Calculated properties

2H-WSe2 [P63/mmc], Va_W-H_i associate, 2H polytype, at the measured lattice, charge -2, Cs but nearly C2v symmetry, local vibrational mode: the highest of 3
functional: DFT-r2SCAN
isotope shift of the harmonic wavenumber (D in place of the defect's H): -360.4 cm-1
harmonic H/D wavenumber ratio (D in place of the defect's H): 1.410

CuAu-I ordered InGaAs2 [P-4m2], Be on Ga's site next to Si on In's site, In and Ga in alternate (001) planes (the real alloy is mostly random), charge 0, C1 symmetry, local vibrational mode: the 5th highest of 6
functional: DFT-r2SCAN
isotope shift of the harmonic wavenumber (³⁰Si in place of ²⁸Si at the defect's Si): -9.5 cm-1

wurtzite ZnO [P63mc], Li_Zn-Li_i associate, charge 0, Cs symmetry, local vibrational mode: the 3rd highest of 8, mostly of atoms other than the defect's Li and Li
functional: DFT-r2SCAN
remark: its lab check passed, but had no case like this; the structure may be metastable in r2SCAN; may lie within the host's longitudinal optical band
isotope shift of the harmonic wavenumber (⁶Li in place of ⁷Li at both of the defect's Li): 6.3 cm-1

A-La2O3, O_i-O_i associate, charge -2, at a 6-fold site of O, C1 symmetry, local vibrational mode: the 6th highest of 6, mostly of atoms other than the defect's O and O
functional: DFT-r2SCAN
remark: its lab check passed, but had no case like this; may lie within the host's longitudinal optical band
isotope shift of the harmonic wavenumber (¹⁸O in place of ¹⁶O at both of the defect's O): -1.4 cm-1

bixbyite Y2O3, Zr_Y-H_i associate, charge 0, C1 symmetry, local vibrational mode: the 3rd highest of 3
functional: DFT-r2SCAN
isotope shift of the harmonic wavenumber (D in place of the defect's H): -245.0 cm-1
harmonic H/D wavenumber ratio (D in place of the defect's H): 1.353

molybdenite (MoS2) [P63/mmc], N_S-Nb_Mo associate, 2H polytype, at the measured lattice, charge -1, Cs symmetry, local vibrational mode: the 3rd highest of 4
functional: DFT-r2SCAN
isotope shift of the harmonic wavenumber (¹⁵N in place of ¹⁴N at the defect's N): -16.7 cm-1

wurtzite GaN, Sc_Ga-N_i associate, charge +1, Cs symmetry, local vibrational mode: the highest of 2, mainly a stretch of N-N
functional: DFT-r2SCAN
isotope shift of the harmonic wavenumber (¹⁵N in place of ¹⁴N at the defect's N): -26.8 cm-1
isotope shift of the harmonic wavenumber (¹⁵N in place of ¹⁴N at an N 1.26 Å from the defect's N): -24.6 cm-1

4H-SiC [P63mc], C_Si-Si_C associate, 4H polytype, charge +1, Cs symmetry, local vibrational mode: the 5th highest of 5, mostly of atoms other than the defect's C and Si, in a phonon gap
functional: DFT-r2SCAN
remark: its lab check passed, but had no case like this
isotope shift of the harmonic wavenumber (³⁰Si in place of ²⁸Si at the defect's Si): -0.5 cm-1

cubic BAs, C_As-C_As associate, charge 0, Cs symmetry, local vibrational mode: the 9th highest of 12 found about its light atoms, in a phonon gap
functional: DFT-r2SCAN
remark: its lab check passed, but had no case like this; the structure may be metastable in r2SCAN; a nearby empty level may soften the modes too much; further local modes may be missing
isotope shift of the harmonic wavenumber (¹³C in place of ¹²C at both of the defect's C): -6.1 cm-1

cubic GaAs, B_Ga-Mg_Ga associate, charge -1, Cs symmetry, local vibrational mode: the 6th highest of 6
functional: DFT-r2SCAN
isotope shift of the harmonic wavenumber (²⁶Mg in place of ²⁴Mg at the defect's Mg): -8.9 cm-1

MgO [Fm-3m], Li_Mg-H_i associate, charge 0, Cs symmetry, local vibrational mode: the highest of 2, mainly a stretch of O-H
functional: DFT-r2SCAN
remark: rough, as the stretch pulls hard on its neighbours
isotope shift of the harmonic wavenumber (D in place of the defect's H): -951.0 cm-1
harmonic H/D wavenumber ratio (D in place of the defect's H): 1.373
isotope shift of the harmonic wavenumber (¹⁸O in place of ¹⁶O at an O 0.97 Å from the defect's H): -11.7 cm-1

quartz-type GeO2, Y_Ge-H_i associate, charge 0, C1 symmetry, local vibrational mode: the 2nd highest of 4, a bend or wag of H across its bond to O
functional: DFT-r2SCAN
isotope shift of the harmonic wavenumber (¹⁸O in place of ¹⁶O at an O 0.98 Å from the defect's H): -4.4 cm-1

Cu2O [Pn-3m], N_O-H_i associate, charge 0, Cs symmetry, local vibrational mode: the 4th highest of 5, in a phonon gap
functional: DFT-r2SCAN
remark: its lab check passed, but had no case like this; the structure may be metastable in r2SCAN
isotope shift of the harmonic wavenumber (¹⁵N in place of ¹⁴N at the defect's N): -9.5 cm-1

rhombohedral LaAlO3 [R-3c], Hf on Al's site next to interstitial H, charge 0, C1 symmetry, local vibrational mode: the 3rd highest of 3 found about its light atoms
functional: DFT-r2SCAN
isotope shift of the harmonic wavenumber (D in place of the defect's H): -328.8 cm-1
harmonic H/D wavenumber ratio (D in place of the defect's H): 1.367

HfO2 [Pca21], vacancy of O next to interstitial H, charge -1, at a 4-fold site of O, C1 symmetry, local vibrational mode: the 2nd highest of 3
functional: DFT-r2SCAN
isotope shift of the harmonic wavenumber (D in place of the defect's H): -397.8 cm-1
harmonic H/D wavenumber ratio (D in place of the defect's H): 1.395

ZrHfO4 [Pc], C_O-Ta_Hf associate, polar orthorhombic phase, Hf and Zr in alternate (001) planes, charge -3, at a 4-fold site of O, C1 symmetry, local vibrational mode: the only one
functional: DFT-r2SCAN
remark: its lab check passed, but had no case like this
isotope shift of the harmonic wavenumber (¹³C in place of ¹²C at the defect's C): -27.7 cm-1

wurtzite AlN [P63mc], B on Al's site next to interstitial N, charge -1, Cs symmetry, local vibrational mode: the 2nd highest of 3
functional: DFT-r2SCAN
isotope shift of the harmonic wavenumber (¹⁰B in place of ¹¹B at the defect's B): 9.1 cm-1
isotope shift of the harmonic wavenumber (¹⁵N in place of ¹⁴N at the defect's N): -7.9 cm-1
isotope shift of the harmonic wavenumber (¹⁵N in place of ¹⁴N at an N 1.49 Å from the defect's N): -13.0 cm-1

C-type Sc2O3, F_O-H_i associate, charge -1, C1 symmetry, local vibrational mode: the highest of 3
functional: DFT-r2SCAN
isotope shift of the harmonic wavenumber (D in place of the defect's H): -400.0 cm-1
harmonic H/D wavenumber ratio (D in place of the defect's H): 1.397

zinc blende AlAs, Si_Al-Te_As associate, charge 0, C3v symmetry, local vibrational mode: the 3rd highest of 3, in a phonon gap
functional: DFT-r2SCAN
remark: its lab check passed, but had no case like this
isotope shift of the harmonic wavenumber (³⁰Si in place of ²⁸Si at the defect's Si): -4.8 cm-1

α-Ge, S_Ge-O_i associate, at the measured lattice, charge +2, Cs symmetry, local vibrational mode: the highest of 3, an asymmetric Ge-O-Ge stretch
functional: DFT-r2SCAN
isotope shift of the harmonic wavenumber (¹⁸O in place of ¹⁶O at the defect's O): -43.4 cm-1

cubic In2O3, N_O-Si_In associate, charge +4, C1 symmetry, local vibrational mode: the 3rd highest of 6 found about its light atoms
functional: DFT-r2SCAN
remark: its lab check passed, but had no case like this; the defect has a further local mode, which wasn't calculated
isotope shift of the harmonic wavenumber (³⁰Si in place of ²⁸Si at the defect's Si): -9.8 cm-1
isotope shift of the harmonic wavenumber (¹⁸O in place of ¹⁶O at an O 1.64 Å from the defect's Si): -15.2 cm-1

zinc blende InP [F-43m], O_P-O_P associate, charge 0, C2v symmetry, local vibrational mode: the 4th highest of 5, shared by the defect's O and O
functional: DFT-r2SCAN
isotope shift of the harmonic wavenumber (¹⁸O in place of ¹⁶O at both of the defect's O): -17.8 cm-1

hafnon (HfSiO4), La_Hf-H_i associate, charge 0, C1 symmetry, local vibrational mode: the highest of 4, mainly a stretch of O-H
functional: DFT-r2SCAN
remark: rough, as the stretch pulls hard on its neighbours
isotope shift of the harmonic wavenumber (D in place of the defect's H): -876.5 cm-1
harmonic H/D wavenumber ratio (D in place of the defect's H): 1.373
isotope shift of the harmonic wavenumber (¹⁸O in place of ¹⁶O at an O 0.99 Å from the defect's H): -10.5 cm-1

tetragonal SrTiO3 [I4/mcm], vacancy of Sr next to interstitial H, charge -1, Cs symmetry, local vibrational mode: the highest of 2, mainly a stretch of O-H
functional: DFT-r2SCAN
remark: the perfect host has unstable modes in r2SCAN
isotope shift of the harmonic wavenumber (D in place of the defect's H): -1012.6 cm-1
harmonic H/D wavenumber ratio (D in place of the defect's H): 1.374
isotope shift of the harmonic wavenumber (¹⁸O in place of ¹⁶O at an O 0.97 Å from the defect's H): -11.9 cm-1